Computed values

Pd4Ag3Ga (I4/mmm) was studied in MACE-MPA-0 (machine-learned potential), where its elastic constant C44 equals 63.33 GPa, its Poisson's ratio (Hill average) equals 0.361, its longitudinal speed of sound in a polycrystal equals 4.027 km/s, its transverse speed of sound in a polycrystal equals 1.879 km/s and its elastic Debye temperature equals 248.9 K.
Pd7Ag6 (R-3m) was studied in PBEsol, where its elastic constant C44 equals 16.56 GPa, its Poisson's ratio (Hill average) equals 0.394, its longitudinal speed of sound in a polycrystal equals 4.172 km/s, its transverse speed of sound in a polycrystal equals 1.745 km/s and its elastic Debye temperature equals 232.4 K.
Within PET-OMAD-S (machine-learned potential), RhPt2Zn4 (I4/mmm) (remark: doubtful: it relaxed to a cell whose proportions differ from the given one's by over 8%) is found to have an elastic constant C44 of 95.23 GPa and a Poisson's ratio (Hill average) of 0.322.
Mo2Pd3 (I4/mmm) was studied in PET-OMat-S (machine-learned potential), where its elastic constant C44 equals 113.6 GPa, its Poisson's ratio (Hill average) equals 0.313, its longitudinal speed of sound in a polycrystal equals 5.311 km/s, its transverse speed of sound in a polycrystal equals 2.769 km/s and its elastic Debye temperature equals 372.0 K.
SrMg2Pt (R3m) was studied in PET-MAD-S 1.6 (machine-learned potential), where its elastic constant C44 equals 16.29 GPa, its Poisson's ratio (Hill average) equals 0.301, its longitudinal speed of sound in a polycrystal equals 3.573 km/s, its transverse speed of sound in a polycrystal equals 1.908 km/s and its elastic Debye temperature equals 213.2 K.
LiCu2TaSe4 (P-42m) was studied in r²SCAN, where its elastic constant C44 equals 6.04 GPa and its Poisson's ratio (Hill average) equals 0.256.
Pd2AgSn4 (R-3m) was studied in MACE-MPA-0 (machine-learned potential), where its elastic constant C44 equals 21.33 GPa, its Poisson's ratio (Hill average) equals 0.368, its longitudinal speed of sound in a polycrystal equals 3.321 km/s, its transverse speed of sound in a polycrystal equals 1.516 km/s and its elastic Debye temperature equals 179.0 K.
La3FeAl3Si2 (P-62m) was studied in PET-OMat-S (machine-learned potential), where its elastic constant C44 equals 76.82 GPa, its Poisson's ratio (Hill average) equals 0.212, its longitudinal speed of sound in a polycrystal equals 5.315 km/s, its transverse speed of sound in a polycrystal equals 3.213 km/s and its elastic Debye temperature equals 380.9 K.
RhPtCu4 (P4/mmm) was studied in PET-OMat-S (machine-learned potential), where its elastic constant C44 equals 101.2 GPa, its Poisson's ratio (Hill average) equals 0.358, its longitudinal speed of sound in a polycrystal equals 4.539 km/s, its transverse speed of sound in a polycrystal equals 2.136 km/s and its elastic Debye temperature equals 305.0 K.
Within SevenNet-l3i5 (machine-learned potential), MgNi4As2 (P4_2/mnm) is found to have an elastic constant C44 of 40.62 GPa, a Poisson's ratio (Hill average) of 0.397, a longitudinal speed of sound in a polycrystal of 4.854 km/s, a transverse speed of sound in a polycrystal of 2.006 km/s and an elastic Debye temperature of 283.4 K.
Hg3S2Se (P3m1) was studied in PET-OMat-S+D3(BJ) (machine-learned potential), where its elastic constant C44 equals 12.87 GPa, its Poisson's ratio (Hill average) equals 0.366, its longitudinal speed of sound in a polycrystal equals 3.082 km/s, its transverse speed of sound in a polycrystal equals 1.418 km/s and its elastic Debye temperature equals 158.3 K.
Within PET-OMat-S (machine-learned potential), Sr2NiCuP2 (P-6m2) is found to have an elastic constant C44 of 38.41 GPa, a Poisson's ratio (Hill average) of 0.234, a longitudinal speed of sound in a polycrystal of 5.139 km/s, a transverse speed of sound in a polycrystal of 3.030 km/s and an elastic Debye temperature of 365.0 K.
Within MACE-MPA-0 (machine-learned potential), Mn3Fe2Co2 (R-3m) is found to have an elastic constant C44 of 73.00 GPa, a Poisson's ratio (Hill average) of 0.256, a longitudinal speed of sound in a polycrystal of 5.341 km/s, a transverse speed of sound in a polycrystal of 3.058 km/s and an elastic Debye temperature of 459.1 K.
Y2ScN3 (P-3m1) was studied in PBEsol, where its elastic constant C44 equals 136.4 GPa, its Poisson's ratio (Hill average) equals 0.205, its longitudinal speed of sound in a polycrystal equals 8.061 km/s, its transverse speed of sound in a polycrystal equals 4.911 km/s and its elastic Debye temperature equals 682.6 K.
BaFeRhAs2 (I-4m2) was studied in SevenNet-0 (machine-learned potential), where its elastic constant C44 equals 19.39 GPa, its Poisson's ratio (Hill average) equals 0.331, its longitudinal speed of sound in a polycrystal equals 3.494 km/s, its transverse speed of sound in a polycrystal equals 1.755 km/s and its elastic Debye temperature equals 211.5 K.
Hg4ZnSe2Te3 (R3m) was studied in PBEsol, where its elastic constant C44 equals 13.67 GPa, its Poisson's ratio (Hill average) equals 0.356, its longitudinal speed of sound in a polycrystal equals 2.926 km/s, its transverse speed of sound in a polycrystal equals 1.384 km/s and its elastic Debye temperature equals 147.8 K.
Within EAM (force field), AgCu9 (P4/m) is found to have an elastic constant C44 of 75.34 GPa, a Poisson's ratio (Hill average) of 0.357, a longitudinal speed of sound in a polycrystal of 4.717 km/s, a transverse speed of sound in a polycrystal of 2.223 km/s and an elastic Debye temperature of 321.6 K.
Within MACE-MPA-0 (machine-learned potential), CoPtNi2 (I-4m2) is found to have an elastic constant C44 of 133.3 GPa, a Poisson's ratio (Hill average) of 0.291, a longitudinal speed of sound in a polycrystal of 5.423 km/s, a transverse speed of sound in a polycrystal of 2.945 km/s and an elastic Debye temperature of 424.2 K.
MgZr2Sn (I4/mmm) was studied in MACE-MPA-0 (machine-learned potential), where its elastic constant C44 equals 75.03 GPa, its Poisson's ratio (Hill average) equals 0.301, its longitudinal speed of sound in a polycrystal equals 4.987 km/s, its transverse speed of sound in a polycrystal equals 2.660 km/s and its elastic Debye temperature equals 317.4 K.
In3GaTe4 (R-3m) was studied in PET-MAD-S 1.6 (machine-learned potential), where its elastic constant C44 equals 21.19 GPa, its Poisson's ratio (Hill average) equals 0.300, its longitudinal speed of sound in a polycrystal equals 3.088 km/s, its transverse speed of sound in a polycrystal equals 1.651 km/s and its elastic Debye temperature equals 178.6 K.
Within SevenNet-l3i5 (machine-learned potential), CoPd2Ni4 (R3m) is found to have an elastic constant C44 of 63.05 GPa, a Poisson's ratio (Hill average) of 0.341, a longitudinal speed of sound in a polycrystal of 5.393 km/s, a transverse speed of sound in a polycrystal of 2.651 km/s and an elastic Debye temperature of 384.3 K.
Within PET-MAD-S 1.6 (machine-learned potential), BaAl2S4 (P4/nbm) is found to have an elastic constant C44 of 20.23 GPa, a Poisson's ratio (Hill average) of 0.248, a longitudinal speed of sound in a polycrystal of 4.658 km/s, a transverse speed of sound in a polycrystal of 2.695 km/s and an elastic Debye temperature of 301.4 K.
Lu6IrO12 (R-3) was studied in HSE06, where its elastic constant C44 equals 83.35 GPa, its largest spin moment on one atom equals 1.495 μB, its Poisson's ratio (Hill average) equals 0.306, its longitudinal speed of sound in a polycrystal equals 5.124 km/s, its transverse speed of sound in a polycrystal equals 2.708 km/s and its elastic Debye temperature equals 385.0 K.
Zr2WMo3 (R-3m) was studied in PET-OMat-S (machine-learned potential), where its elastic constant C44 equals 56.56 GPa, its Poisson's ratio (Hill average) equals 0.352, its longitudinal speed of sound in a polycrystal equals 5.233 km/s, its transverse speed of sound in a polycrystal equals 2.500 km/s and its elastic Debye temperature equals 316.6 K.